Computed values

Crystal & Space group & System & Theory & Energy relative to the P-4m2 order with 17% unlike pairs [meV/atom] \\
\hline
tetragonal Ga2BiSb & No. 115 & P-4m2 atomic arrangement with 33% mixed pairs & PET-MAD-S 1.6 (machine-learned potential) & 1.428 \\